Computed values

compound	space group	functional	result
NiPtSi2	#31	SevenNet-0 (machine-learned potential)	energy of formation -0.6 eV/atom
Ga2Ge2O7	#15	r2SCAN meta-GGA	mean distance from the Ga site to its 5 nearest neighbours 1.924 Å